{"formula": "cubic perovskite SrNbO3", "sg": "Pm-3m", "xc": "vdW-DF-cx", "electronic density of states near the Fermi level (within about 0.4 eV) [states/eV per atom]": 0.240}
{"formula": "Nb2Ir3Ru3", "sg": "P-6m2", "case": "1 + 1 superlattice", "xc": "WC", "electronic density of states near the Fermi level (within about 0.4 eV) [states/eV per atom]": 1.012}
{"formula": "Ta3Nb3Te2", "sg": "R32", "case": "1 + 1 superlattice", "xc": "r²SCAN", "electronic density of states near the Fermi level (within about 0.4 eV) [states/eV per atom]": 0.487}
{"formula": "PdNiIn2Bi", "sg": "P3m1", "xc": "AM05", "electronic density of states near the Fermi level (within about 0.4 eV) [states/eV per atom]": 0.495}
{"formula": "VRuNiPt", "sg": "Pmmm", "xc": "r²SCAN", "electronic density of states near the Fermi level (within about 0.4 eV) [states/eV per atom]": 0.918}
{"formula": "Cu3Ru3Ir2", "sg": "P-6m2", "case": "1 + 1 superlattice", "xc": "rev-vdW-DF2", "electronic density of states near the Fermi level (within about 0.4 eV) [states/eV per atom]": 1.223}
{"formula": "ScTaN2", "sg": "R3m", "xc": "LDA", "electronic density of states near the Fermi level (within about 0.4 eV) [states/eV per atom]": 0.103}
{"formula": "Ti6AlSn", "sg": "P-6m2", "case": "1 + 1 superlattice", "xc": "LDA", "electronic density of states near the Fermi level (within about 0.4 eV) [states/eV per atom]": 1.171}
{"formula": "L12 PtNi3", "sg": "Pm-3m", "xc": "HSE06", "electronic density of states near the Fermi level (within about 0.4 eV) [states/eV per atom]": 0.480, "near-E_F spin polarization [%]": -51.43, "max. atomic spin moment m_s [Bohr magnetons]": 0.942}
{"formula": "BaSrNi6", "sg": "R-3m", "case": "2 + 2 superlattice", "xc": "PBEsol", "electronic density of states near the Fermi level (within about 0.4 eV) [states/eV per atom]": 1.235, "max. atomic spin moment m_s [Bohr magnetons]": 0.116}
{"formula": "TaWCo8Cu2", "sg": "P-4m2", "case": "2 + 2 superlattice", "xc": "PBEsol", "electronic density of states near the Fermi level (within about 0.4 eV) [states/eV per atom]": 1.363, "near-E_F spin polarization [%]": -6.07, "max. atomic spin moment m_s [Bohr magnetons]": 0.413}
{"formula": "IrIn2Sn2", "sg": "Aea2", "case": "1 + 1 superlattice", "xc": "PBEsol", "electronic density of states near the Fermi level (within about 0.4 eV) [states/eV per atom]": 0.476}
{"formula": "In2SbAs", "sg": "P4/nmm", "case": "2 + 2 superlattice", "xc": "LDA", "electronic density of states near the Fermi level (within about 0.4 eV) [states/eV per atom]": 0.545}
{"formula": "Cu6TiIn", "sg": "Pmm2", "case": "1 + 1 superlattice", "xc": "HSE06", "electronic density of states near the Fermi level (within about 0.4 eV) [states/eV per atom]": 0.337}
{"formula": "TaTiSi2", "sg": "Pmc21", "case": "2 + 2 superlattice", "xc": "r²SCAN", "electronic density of states near the Fermi level (within about 0.4 eV) [states/eV per atom]": 0.477}
{"formula": "Nb2Co3Ge", "sg": "P63/mmc", "xc": "OFR2", "electronic density of states near the Fermi level (within about 0.4 eV) [states/eV per atom]": 1.182}
{"formula": "Co2SiGe", "sg": "C2/m", "case": "2 + 2 superlattice", "xc": "LDA", "electronic density of states near the Fermi level (within about 0.4 eV) [states/eV per atom]": 0.669}
{"formula": "Ti3MoCu2", "sg": "P4/mmm", "xc": "r²SCAN", "electronic density of states near the Fermi level (within about 0.4 eV) [states/eV per atom]": 1.074}
{"formula": "FeCo2Pt2Pd3", "sg": "I4mm", "case": "1 + 1 superlattice", "xc": "PBEsol", "remark": "doubtful", "electronic density of states near the Fermi level (within about 0.4 eV) [states/eV per atom]": 0.992, "max. atomic spin moment m_s [Bohr magnetons]": 2.959}
{"formula": "BaCa2Zn2Cd2", "sg": "R-3m", "xc": "r²SCAN", "electronic density of states near the Fermi level (within about 0.4 eV) [states/eV per atom]": 0.732}
{"formula": "TaNbPd", "sg": "P4/nbm", "case": "2 + 2 superlattice", "xc": "PBEsol", "electronic density of states near the Fermi level (within about 0.4 eV) [states/eV per atom]": 0.926}
{"formula": "MoCr5Al2", "sg": "P-4m2", "xc": "LAK", "electronic density of states near the Fermi level (within about 0.4 eV) [states/eV per atom]": 0.615}
{"formula": "LaTiGe", "sg": "P4/nmm", "xc": "r2SCAN+SOC", "electronic density of states near the Fermi level (within about 0.4 eV) [states/eV per atom]": 0.947, "max. atomic spin moment m_s [Bohr magnetons]": 0.738, "maximum absolute local orbital moment [Bohr magnetons]": 0.013}
{"formula": "CrMoP2", "sg": "P-3m1", "case": "1 + 1 superlattice", "xc": "r2SCAN-L", "electronic density of states near the Fermi level (within about 0.4 eV) [states/eV per atom]": 0.582}